Computed values

We ran HSE06 on a C vacancy defect (VC) in 3C-SiC (space group #216) (3C polytype, charge +1, spin 1/2, about Cs symmetry, nucleus: C with 4 Si at 1.86 to 1.90 Å, 3.57 Å from the atom with the most spin, mean of 4 alike) and found that its ¹³C hyperfine tensor eigenvalue with the smallest absolute value is 13.0 MHz, its ¹³C hyperfine tensor eigenvalue with the second-largest absolute value is 13.2 MHz, its largest-magnitude principal component of the carbon-13 HFC tensor is 21.8 MHz and its core spin-polarisation contribution to the ¹³C Fermi contact term is -2.57 MHz.
We ran PBEsol on an Al vacancy defect (VAl) in YAl3 (space group #194) (remark: the same calculation in r2SCAN missed its lab check on diffusion in compounds) and found that its E_f,eff (300 °C, stoichiometric composition) is 1.60 eV.
When Mo(C6H6)2 adsorbed on the clean RuO2(110) surface (coverage 0.85 per nm², intact) is calculated with r²SCAN+rVV10 (remark: partly dissociated, with a bond stretched by over 18%; the slab's magnetism is unchecked; the slab's magnetism is probably much exaggerated; at best metastable, as a reacted form is lower in r2SCAN+rVV10), the q_ads (Bader, net) is 1.59 e, the change in work function on adsorption (ΔΦ) is -2.12 eV and the adsorbate magnetic moment, Hirshfeld spin analysis, magnitude is 1.01 Bohr magnetons.
We ran rev-vdW-DF2 on SiH3SiHSiH3 adspecies on the Si termination of NbSi2(10-12) (remark: some starts fell apart, so it may be short-lived) and found that its total net Bader charge summed over the adsorbate atoms is -0.69 e, its work function change upon adsorption at one adsorbate per 1.53 nm² is -0.39 eV and its highest harmonic wavenumber of the adsorbate is 2176 cm^-1.
We ran HSE06 on near-interfacial V_O in an amorphous HfO2/In3GaZn2O8 bilayer, both layers amorphous (0.5 Å into the amorphous In3GaZn2O8 from interface 1) (remark: one site in one model; a metastable level; this method missed its lab check) and found that its defect level (+1/0) above EV of a-In3GaZn2O8 is 1.15 eV.
When the gas-phase dissociation GaHMe2 → GaMe2 + H is calculated with B2GP-PLYP-D3(BJ)//ωB97X-D3(BJ) (remark: not checked against measurements), the bond dissociation energy D_0 is 3.35 eV.
We ran B2GP-PLYP-D3(BJ)//ωB97X-D3(BJ) on the gas-phase dissociative electron attachment e⁻ + CFClBr2 → CFBr2⁻ + Cl (remark: not checked against measurements) and found that its thermodynamic threshold energy at 0 K is 0.83 eV.
When tetragonal (P4mm) PbTiO3(001) sandwiched between SrO-terminated SrVO3(001) electrodes under short-circuit conditions (17 cation planes thick, ending in TiO2, cubic perovskite SrVO3 strained to fit the film, abrupt single-domain model) is calculated with spin-polarized r²SCAN+rVV10 on geometries relaxed without spin (remark: the same calculation in HSE06 missed its lab check; sensitive to spin; carriers spilled into the film in r2SCAN+rVV10, so barriers and fields reflect a pinned band edge, not the interface), the n-type Schottky barrier with polarisation pointing away from the interface is 1.05 eV, the n-type SBH (polarization into the interface) is -0.57 eV, the hole injection barrier at the electrode from which the polarization points away is 0.91 eV and the hole injection barrier at the electrode to which the polarization points is 2.54 eV.
When a defect pair of an O vacancy defect and an O vacancy defect (VO–VO) in C-type Y2O3 (charge +1, spin 1/2, about C2 symmetry, nucleus: Y with 5 O at 2.18 to 2.30 Å, 3.62 Å from the atom with the most spin, mean of 2 alike) is calculated with PBEsol on HSE06 geometries (remark: hardly checked against measurements for such a metal; the orbital term is left out, and may be large; the isotropic part lacks core polarization), the isotropic part of the ⁸⁹Y hyperfine tensor is -22.7 MHz and the A_dip(⁸⁹Y) (A∥ = A_iso + 2A_dip) is -4.23 MHz.
When a free-standing (111) film of 8 cation layers cut from polar orthorhombic (Pca21) HfO2 (polar axis c, in-plane lattice relaxed, with areas as cut, bare) is calculated with r²SCAN+rVV10 (remark: not checked against measurements), the avg. cation Bader charge, cation layer no. 1 from positive polar face is 2.63 e, the avg. cation Bader charge, cation layer no. 2 from positive polar face is 2.66 e, the avg. cation Bader charge, cation layer no. 3 from positive polar face is 2.66 e, the avg. cation Bader charge, cation layer no. 4 from positive polar face is 2.66 e, the avg. cation Bader charge, cation layer no. 5 from positive polar face is 2.66 e and the avg. cation Bader charge, cation layer no. 6 from positive polar face is 2.66 e.
When a Zn atom (bonded to 4 O; 2.40 Å from the defect) at interstitial H (charge -1; as a hydroxyl; nearest metals Ga at 2.3 Å, Zn at 2.4 Å, Zn at 2.7 Å, Zn at 2.8 Å and In at 3.0 Å) in amorphous 1:3:6 indium-gallium-zinc oxide is calculated with r2SCAN (remark: not checked against measurements; a learned potential made the glass; metals trap two of the electrons, and in HSE06 such forms are almost never as stable as charge +1; without the cell's charged background, about 0.2 eV higher per unit of positive charge; with the core hole its sign may differ), the initial-state contribution to the Zn 1s binding energy shift from the average over Zn atoms in the defect-free film is 0.26 eV and the initial-state contribution to the Zn 1s binding energy shift, referenced to the same atom with no defect present is 0.58 eV.
We ran ωB97M-V/SMD//B3LYP-D4 on the third transition state for Si–N bond cleavage by aqueous HCl in the silicon nitride cluster model SiF3-N(SiH3)2 (3 further explicit waters, etchant at 1 mol/L, its parts already together, associative path; at this point: H transfer) and found that its Wiberg bond index of the Si–N bond to the leaving group is 0.63, its intrinsic atomic orbital partial charge on the central silicon atom is 1.97 e and its intrinsic atomic orbital (IAO) charge of the departing nitrogen is -1.25 e.
When one Kr atom in SiO2 (amorphous) (at one cell's bottleneck, in a ring of 9 Si and 9 O atoms, centred 2.58 Å from the nearest atom of the undisturbed glass, closest contact Kr to O 2.84 Å) is calculated with PBE0-D3(BJ) on r²SCAN+rVV10 geometries (remark: not checked against measurements; a learned potential made the glass), the activation energy for permeation, from the gas phase to the top of the easiest path through the glass is 0.34 eV and the diffusion barrier (highest point on the lowest-barrier path through the glass, relative to the lowest-energy site) is 0.66 eV.
When the aqueous cleavage of the In-As bond of InCl2(H2O)-AsH2 (a cluster model of InAs) by HF (3 further explicit waters, etchant at 1 mol/L, a path on which the metal first binds the new group) is calculated with ωB97M-V/SMD//B3LYP-D4 (remark: this method missed its lab check; the vibrations don't confirm a saddle; includes the metal's uptake of water; the metal may hold too few waters), the relative electronic energy of TS3 (In-As scission, separated reactants set to zero) is -19.0 kJ mol⁻¹.
We ran r²SCAN-D4//ωB97X-D3(BJ) on the gas-phase dissociative ionization e⁻ + GeF4(NMe3) → GeF3(NMe3) + F⁺ + 2 e⁻ (remark: not checked against measurements) and found that its thermodynamic threshold energy at 0 K is 22.70 eV.
We ran HSE06 on r²SCAN+rVV10 geometries on Ta-doped 2H-MoTe2 (P63/mmc, 12.5% of Mo sites substituted, 1.6×10²¹ cm⁻³) (bulk layered crystal, periodic array of neutral dopants, at the undoped r2SCAN+rVV10 lattice, no spin-orbit coupling) (remark: this method missed its lab check) and found that its c-axis optical mass m*_opt (undoped host, rigid bands, same hole concentration) is 2.51 mₑ and its m*_opt ⊥ c (rigid-band model of the undoped host at the same hole density) is 1.04 mₑ.
We ran r²SCAN+rVV10 on one HCl molecule in carbon-doped oxide (SiCOH) with one CH3 for every three Si (amorphous Si30C10O55H30 model) (at one cell's bottleneck, centred 1.48 Å from the nearest atom of the undisturbed glass, closest contact H to H 1.78 Å, at the transition state) (remark: the glass is a bond-switching model; the top is approximate, as no saddle converged) and found that its highest harmonic vibrational wavenumber of the guest in the rigid glass is 2820 cm^-1, its 2nd largest harmonic wavenumber of the guest species with the host immobilized is 280 cm^-1, its 3rd highest harmonic frequency of the guest (host atoms fixed) is 250 cm^-1, its 4th highest harmonic eigenfrequency of the guest with the glass immobilised is 130 cm^-1 and its 5th highest harmonic eigenfrequency of the guest with the glass immobilised is 40 cm^-1.
We ran r²SCAN + transition-state theory with r²SCAN vibrations on the Au adatom on Al/Au-terminated fluorite AuAl2(110) (ideal cut) (remark: this method missed its lab check on pure metals' adatoms; may depend on the cell's size; this ideal face wouldn't be stable in equilibrium) and found that its log₁₀(D∥ / cm² s⁻¹) of the defect at 300 °C, parallel to [-110] is -8.9.
When the hcp Ru(0001) / 6 atomic planes of O-terminated rutile RuO2(100) / hcp Ru(0001) junction (listed from the bottom up, matched at 12:5:12 surface cells, strained by up to 3%, close-packed rows parallel) is calculated with r2SCAN (remark: an idealized interface; a layer is distorted or partly rebuilt), the interlayer distance from the underlying Ru to the RuO2 is 1.60 angstrom, the d_min(Ru-O) between the bottom Ru and the RuO2 is 2.03 angstrom and the shortest Ru-Ru distance (between the lower Ru and the RuO2) is 2.52 Å.
We ran transition-state theory on r²SCAN+rVV10 on a single adatom of Mo on Cu(100) with one quarter of its top-layer sites taken by Zn (remark: not checked against measurements; the added element's arrangement is assumed) and found that its per-path rate constant for hopping in the lowest-barrier direction at 25 °C is 24000 s⁻¹, its per-path rate constant for hopping in the lowest-barrier direction at 100 °C is 980000 s⁻¹, its per-path rate constant for hopping in the lowest-barrier direction at 250 °C is 6.8e+07 s⁻¹ and its per-path rate constant for hopping in the lowest-barrier direction at 400 °C is 7.2e+08 s⁻¹.
When an H atom (neighbours Zn at 1.59 Å (which has 3 O), In at 1.83 Å (5 O); nearest O at 2.53 and 2.58 Å) at interstitial H (charge -1; as H on metal; nearest metals Zn at 1.6 Å, In at 1.8 Å, Zn at 3.0 Å, Ga at 3.2 Å and In at 3.3 Å) in amorphous InGaZnO4 generated with a cooling rate of 270 K/ps is calculated with LAK on r²SCAN geometries (remark: such values missed their lab check, which had only other elements; a learned potential made the glass; usually not the lowest form at this charge; includes a lasting rearrangement of the glass), the ²H NMR quadrupolar coupling parameter C_Q is 0.094 MHz and the η (EFG) is 0.14.
When the reactant complex (RC) of the protolysis MoO2I2(g) + N2H4(g) → MoO2(NH2NH)I(g) + HI(g) (singlet) is calculated with PBE0-D3(BJ)//ωB97X-D3(BJ) (remark: not checked against measurements), the enthalpy minus the summed enthalpies of the isolated reactants, all at 298 K is -71.5 kJ mol⁻¹.
We ran spin-polarized r²SCAN+rVV10 on geometries relaxed without spin on a shorted capacitor of (0001)-oriented wurtzite-type AlN with (001)-oriented, VO2-terminated SrVO3 electrodes (8 cation planes thick, cubic perovskite SrVO3 strained to fit the film, abrupt single-domain model) (remark: the same calculation in HSE06 missed its lab check; an electrode reconstructed; sensitive to spin) and found that its n-type Schottky barrier with polarisation pointing away from the interface is 3.64 eV, its n-type SBH (polarization into the interface) is 2.05 eV, its hole injection barrier at the electrode from which the polarization points away is 1.24 eV and its hole injection barrier at the electrode to which the polarization points is 2.83 eV.
We ran ωB97M-V//ωB97X-D3(BJ) on the gas-phase dissociative ionization e⁻ + Ni(MeCp)H → Ni(MeCp)⁺ + H + 2 e⁻ (remark: not checked against measurements; a ground state's spin is unsure) and found that its thermodynamic threshold energy at 0 K is 9.53 eV.
When Cl⁻ formation from gaseous RhOCl by electron-induced ion-pair dissociation, leaving RhO⁺ is calculated with CCSD(T)//ωB97X-D3(BJ) (remark: not checked against measurements; some of this molecule's thresholds have a large triples correction), the thermodynamic threshold energy at 0 K is 8.43 eV.
When a freestanding HfO2 membrane with (101) faces and 6 cation layers, derived from the tetragonal P42/nmc polymorph (indexed on a 3.6 × 3.6 × 5.2 Å cell, bare, doped with 2 La for Hf and 1 O vacancy per 45 Å² cell, dopants in the outermost cation layer) is calculated with r²SCAN+rVV10 (remark: not checked against measurements; the doped film is only metastable; the k-mesh can miss a band edge), the ionisation energy I for the face near the dopant sites is 6.64 eV, the ionisation energy of the far face is 7.16 eV, the EA (surface nearest the dopants) is 2.08 eV, the electron affinity of the far surface is 2.60 eV and the theoretical Eg (counting any surface states) is 4.56 eV.
We ran r²SCAN+rVV10 on a 3-layer stack of H-MoTe2 in AbA BcB AbA stacking (sites lettered from the bottom, anions in capitals) (remark: not checked against measurements) and found that its Γ-point valence band edge referenced to the upper vacuum level is -4.990 eV, its VBM weight on layer 1 from the bottom is 19 %, its VBM weight on layer 2 from the bottom is 62 %, its VBM weight on layer 3 from the bottom is 19 %, its CB edge position (0.60 of the way from the zone centre to K) vs. top vacuum level is -3.903 eV and its layer 1 character of the conduction-band minimum (bottom layer = 1) is 30 %.
We ran r²SCAN+rVV10//rev-vdW-DF2 on cyclo[CH2CH2CH2CH2CH2CH]* → cyclo[CH2CH2CH2CH2CHCH]* + H* on Co(0001) (remark: not checked against measurements) and found that its reaction energy relative to isolated adsorbed species, without coadsorbate interactions is -0.49 eV.
When Ru diffusing interstitially in AlV2C (space group #194) is calculated with r2SCAN, the local magnetic moment on Ru in the most stable configuration is 0.0 Bohr magnetons, the ΔV_rel (ground state) is 16.4 Å^3, the closest Ru-Al contact in the lowest-energy structure is 2.22 angstrom and the closest Ru-V contact in the lowest-energy structure is 2.46 angstrom.
When gaseous Ru(NMe2)3⁻ (singlet, anion of: tris(dimethylamido)ruthenium) is calculated with PBE0-D3(BJ)//ωB97X-D3(BJ), the ΔE(singlet → triplet) excluding zero-point energy is 0.61 eV.
When the reaction [C3H7O]* + Ru(EtCp)2 → EtCp* + [C3H7O]Ru(EtCp) (Ru(EtCp)2 = bis(ethylcyclopentadienyl)ruthenium) at a full inhibitor layer of isopropanol (bound by iPrOH → C3H7O* + ½ H2; 5.0 per nm²), less one molecule per cell, on bare TiN(100) (1.78 nm² cell) is calculated with rev-vdW-DF2//r²SCAN+rVV10 (remark: not checked against measurements; from a constrained structure, not a true saddle), the transition-state energy relative to the separated reactants is 5.45 eV and the activation energy Ea referenced to the adsorbed state is 6.13 eV.
We ran ωB97X-D3(BJ) on the gas-phase protolysis Ta((CH3)3CN)(N(CH3)2)3 + HCl → Ta((CH3)3CN)(N(CH3)2)2Cl + HN(CH3)2 and found that its r(Ta–Cl) for the bond formed in the first product is 2.35 angstrom, its Ta–Cl Mayer bond order in the first product (new bond) is 1.00, its net atomic charge of Ta in the first product by Hirshfeld partitioning is 0.64 e, its newly formed H–N bond distance in product 2 is 1.01 angstrom and its Mayer bond index for the H-N bond formed in the second product is 0.98.